Simulation summary

crystal & space group & system & functional & remark & result \\
\hline
C in place of O with additional H near the interface of amorphous SiO$_2$ atop amorphous InGaZnO$_4$ in model 2 & - & 3.4 Å from interface 2 on the amorphous InGaZnO$_4$ side & HSE06 & one site in one model; includes a wider rearrangement of the stack; its depth differs with its charge; not checked against measurements & binding energy (positive if bound) relative to interstitial H 5.0 Å into the amorphous InGaZnO4 (Fermi level at the CBM of amorphous InGaZnO4) 0.23 eV \\
4H-SiC & P63mc & As on Si's site next to interstitial H, on the quasi-cubic site of Si, net spin 1 μB at charge +1 and 0 μB at charge 0, in a metastable form at charge 0 & HSE06 & one charge is never the lowest (negative U); such values missed their lab check & emission width at 0 K (electron capture at charge +1) 0.44 eV; emission width at 0 K (hole capture at charge 0) 0.43 eV \\
amorphous InGaZnO_x (In/Ga/Zn molar ratio 10/1/1) & - & O atom (neighbours In at 2.16 Å (which has 6 O), In at 2.16 Å (6 O), In at 2.18 Å (6 O), In at 2.19 Å (5 O); 3.65 Å from the defect) at an O vacancy (charge +2; the missing O was bonded to 2 In and 1 Ga; nearest metals Ga at 2.1 Å, In at 2.4 Å, In at 2.4 Å, Zn at 2.9 Å and In at 3.5 Å), broadening of 1 eV, energy axis shifted so the ZnO peak matches experiment & r²SCAN with a full core hole & such values missed their lab check; a learned potential made the glass & onset of the O K-edge absorption (where the cross-section reaches 0.25 Mb) 531.74 eV; centroid of the O K-edge absorption (over 528 to 548 eV) 538.32 eV; peak energy of the O K-edge absorption (1st of 2 peaks) 533.6 eV; peak energy of the O K-edge absorption (2nd of 2 peaks) 537.1 eV \\
InAs (space group F-43m) doped with 5.6×10²⁰ cm⁻³ N occupying 3.12% of the As sublattice & - & neutral dopant repeated periodically, cell clamped at the dopant-free r2SCAN+rVV10 lattice, SO coupling ignored & r2SCAN & not checked against measurements; the doped cell's gap is inverted; the doped cell is a semimetal & dopant scattering potential for electrons (rms matrix element times cell volume, between states 0.90 Å⁻¹ apart and 1.27 eV from the band edge) 360 eV Å³ \\
beta-Ga$_2$O$_3$ & C2/m & vanadium substituting for Ga, Ga sublattice position coordinated by 6 O atoms, mean separation 2.00 Å, total spin magnetization 0 μB (charge state +2), 1 μB (charge state +1), metastable state of the +2 defect & HISS & such barriers missed their lab check, and real ones can be far lower & Marcus capture barrier (electron capture at charge +2) 1.59 eV \\
chlorine substituting for oxygen in amorphous indium zinc oxide with In:Zn = 5:1 & - & site mean & HSE06 + transition-state theory with r²SCAN prefactors & a learned potential made the glass; not checked against measurements; a lower hop is often missed; one hop doesn't show how mobile it is & log10 of the lowest-barrier hop's rate per second (charge +1, Cl moves to another place, at 100 °C) -13.8; log10 of the lowest-barrier hop's rate per second (charge +1, Cl moves to another place, at 250 °C) -6.1; log10 of the lowest-barrier hop's rate per second (charge +1, Cl moves to another place, at 400 °C) -1.8 \\
α-cristobalite SiO2(101) with 4.9 single silanols per nm² & - & band of the Si-O stretch of OH bonded to Si (mixed with the bend of OH bonded to Si; motion of the slab's own bonds; 10 modes per cell) at the reacting site before the step O-H* + HfCp2Cl2 → O-Hf(C5H5)2Cl* + HCl, 1.6 nm² cell & PBEsol & not checked against measurements & infrared intensity (per cell, field normal to the surface) 670 km/mol \\
zinc-blende CdTe & F-43m & F on Te's site next to a vacancy of Cd, charge -1 & r2SCAN & such values missed their lab check, which had only other elements & initial-state Cd 3d binding-energy shift from the perfect crystal (mean over 2 atoms 4.9 Å from the defect's centre) -0.41 eV; initial-state Cd 3d binding-energy shift from the perfect crystal (mean over 2 atoms 5.0 Å from the defect's centre) -0.39 eV; initial-state Te 3d binding-energy shift from the perfect crystal (mean over 2 atoms 5.2 Å from the defect's centre) -0.16 eV; initial-state Cd 3d binding-energy shift from the perfect crystal (one atom 6.2 Å from the defect's centre) -0.43 eV; initial-state Cd 3d binding-energy shift from the perfect crystal (mean over 2 atoms 6.4 Å from the defect's centre) -0.42 eV \\
the reaction HI* → H* + I* on Ru(0001) precovered with 5.9 C2H5 per nm² & - & 1.02 nm² cell & rev-vdW-DF2 & this method missed its lab check on clean surfaces' barriers; the barrier may be too low, as DFT didn't follow the whole path & activation barrier from the adsorbed reactant 0.05 eV; reverse activation barrier from the separately adsorbed products 2.16 eV; energy of the transition state relative to the gas-phase reactant -0.21 eV \\
uncoated rutile-phase TiO$_2$(110) & - & ordered monolayer of the phosphonic acid C4H11O3P (R-PO(OH)2 → RPO3H* + H*, R = butyl, H* on a surface anion), 5.23 × 10¹⁴ molecules/cm², 2 per cell & rev-vdW-DF2 & not checked against measurements; sensitive to the slab's thickness; not every molecule is bonded to the surface; protons moved, so the layer isn't quite the equation's product & reaction energy per molecule (from the uncoated surface and the gas, negative if favourable) -2.13 eV; reaction energy per area (from the uncoated surface and the gas, negative if favourable) -11.1 eV/nm² \\
NbC & Fm$\bar{3}$m & vacancy-mediated Si diffusion, on the C sublattice, in a pair with one C vacancy & RPBE on r²SCAN geometries & not checked against measurements; the ideal crystal is unstable in this method; activation energies built on it missed their lab check & migration barrier (in all three dimensions) 2.26 eV; top of the highest hop in which the guest moves (above the lowest guest-vacancy pair) 2.26 eV \\
zinc-blende GaAs & F-43m & Be on Ga's site next to a vacancy of As, charge -1, spin 1/2, about Cs symmetry, nucleus: As with 4 Ga at 2.44 to 2.52 Å, 5.95 Å from the atom with the most spin, mean of 2 alike & PBEsol on HSE06 geometries & this charge is never the stable one & quadrupole coupling eQVzz/h of ⁷⁵As 26.7 MHz; net spin on the atom (in its Voronoi cell) 0.025 electrons \\
Ir(111), with a quarter layer of O in fcc hollows (2×2) & - & surface Ir atom (bonded to O and 9 Ir, and to N of the adsorbate; 1.1 Å below the adsorbate-free surface's top heavy atom; one of 2 alike) beside intact adsorbed NH, coverage 0.98 per nm² & r²SCAN on r²SCAN+rVV10 geometries & - & Bader charge of Ir (ground state) 0.41 e; Bader charge of Ir (with the core hole, counting its charge) 0.24 e \\
C-type Sc$_2$O$_3$ & - & Ar at an interstitial site & DD-RSH-CAM & the carriers may be the host's own; a lower state may be missing; this method missed its lab check & lowest stable charge -2 e \\
Mo$_3$Al & Pm$\bar{3}$n & interstitial P (P$_\text{i}$) diffusion & PBEsol + harmonic transition-state theory on rescaled r²SCAN geometries and vibrations & not checked against measurements; most of the impurity would be trapped at vacancies, so a measured diffusivity would be lower & log10 of the diffusivity in m²/s (100 °C) -9.4; log10 of the diffusivity in m²/s (400 °C) -8.2; log10 of the diffusivity in m²/s (800 °C) -7.7; activation energy of diffusion (Arrhenius slope at 400 °C) 0.19 eV; log10 of the diffusion prefactor D0 in m²/s (400 °C) -6.8 \\
amorphous Ga-Zn oxide (Ga:Zn = 1:1) & - & O atom (bonded to 1 Ga and 2 Zn; 3.50 Å from the defect) at an O vacancy with one H 2.2 Å away (charge -1; as H on metal; the missing O was bonded to 1 Ga and 3 Zn; the metals nearest to the vacant site are Zn at 1.5 Å, Zn at 1.9 Å, Zn at 2.1 Å, Ga at 2.3 Å and Ga at 3.4 Å) & r2SCAN & such values missed their lab check; a learned potential made the glass; the structure isn't a minimum in HSE06; metals trap two of the electrons & quadrupole coupling C_Q of ¹⁷O 4.26 MHz; field-gradient asymmetry η 0.64 \\